{"compound": "Pb5ZnSe6", "space_group": "C2/m, No. 12", "method": "hybrid DFT (HSE06)", "formation energy [eV atom⁻¹]": -0.6}
{"compound": "Sc4AsSe3", "space_group": "I4/mmm", "method": "DFT (r2SCAN)", "formation energy [eV atom⁻¹]": -1.8}
{"compound": "RhCo7", "space_group": "Fm-3m, No. 225", "method": "DFT-PBEsol", "formation energy [eV atom⁻¹]": 0.1}
{"compound": "CrVO4-type gallium phosphate", "space_group": "Cmcm, No. 63", "measured": "GaPO4 (trigonal, P3121): formation enthalpy = -1413 kJ/mol", "method": "SevenNet-l3i5+D3(BJ) (machine-learned potential)", "formation energy [eV atom⁻¹]": -2.1}
{"compound": "La2MnAlSe6", "space_group": "Fm-3m", "method": "DFT (r2SCAN)", "formation energy [eV atom⁻¹]": -1.3}
{"compound": "MgZr2ScRu2", "space_group": "I4mm, No. 107", "method": "TPSS", "remark": "doubtful: it includes the strain energy of another functional's geometry", "formation energy [eV atom⁻¹]": -0.4}
{"compound": "CaMnF6", "space_group": "Fm-3m, No. 225", "method": "DFT-PBEsol", "formation energy [eV atom⁻¹]": -3.0}
{"compound": "HgGaSbS", "space_group": "R3m, No. 160", "method": "DFT-PBEsol", "formation energy [eV atom⁻¹]": -0.2}
{"compound": "AlInSe2", "space_group": "R3m, No. 160", "method": "DFT-PBEsol", "formation energy [eV atom⁻¹]": -0.6}
{"compound": "VClBr3", "space_group": "Pmn21, No. 31", "method": "rev-vdW-DF2", "formation energy [eV atom⁻¹]": -1.1}
{"compound": "AgCu2Al", "space_group": "P4/mmm, No. 123", "method": "LAK", "remark": "doubtful: it includes the strain energy of another functional's geometry", "formation energy [eV atom⁻¹]": 0.0}
{"compound": "WCu2Al8", "space_group": "C2/m, No. 12", "method": "PET-MAD-S 1.6 (machine-learned potential)", "formation energy [eV atom⁻¹]": -0.1}
{"compound": "Sn2Cd2Se3Te", "space_group": "C2/m, No. 12", "method": "SOGGA", "formation energy [eV atom⁻¹]": -0.4}
{"compound": "Zr3Ru3GeSi2", "space_group": "P-62m", "method": "DFT-PBEsol", "formation energy [eV atom⁻¹]": -0.9}
{"compound": "ZrTaVMoS8", "space_group": "Pmm2", "method": "TM", "remark": "doubtful: it includes the strain energy of another functional's geometry", "formation energy [eV atom⁻¹]": -1.1}
{"compound": "Ti7Te", "space_group": "Fm-3m", "method": "DFT (r2SCAN)", "formation energy [eV atom⁻¹]": -0.1}
{"compound": "ZrWNbC3", "space_group": "P3m1", "method": "hybrid DFT (HSE06)", "remark": "doubtful: it includes the strain energy of another functional's geometry", "formation energy [eV atom⁻¹]": -0.5}
{"compound": "vanadium(III) sulfide (V2S3)", "space_group": "R-3c, No. 167", "method": "AM05", "remark": "doubtful: it includes the strain energy of another functional's geometry", "formation energy [eV atom⁻¹]": -1.0}
{"compound": "ZnHg4S5", "space_group": "P3m1, No. 156", "method": "DFT-PBEsol", "formation energy [eV atom⁻¹]": -0.3}
{"compound": "Hf3Zr3CoSb2", "space_group": "P-62m, No. 189", "method": "rSCAN", "formation energy [eV atom⁻¹]": -0.6}
{"compound": "WMoIr2Co4", "space_group": "Amm2", "method": "optB88-vdW", "remark": "doubtful: it includes the strain energy of another functional's geometry", "formation energy [eV atom⁻¹]": -0.2}
{"compound": "HfSn2Se6", "space_group": "C2/m, No. 12", "method": "DFT (LDA)", "remark": "doubtful: it includes the strain energy of another functional's geometry", "formation energy [eV atom⁻¹]": -0.7}
{"compound": "LuVN2", "space_group": "P63/mmc", "method": "DFT-PBEsol", "formation energy [eV atom⁻¹]": -1.5}
{"compound": "TiTaRu2Ga4", "space_group": "P4mm, No. 99", "method": "PET-OMat-S (machine-learned potential)", "formation energy [eV atom⁻¹]": -0.3}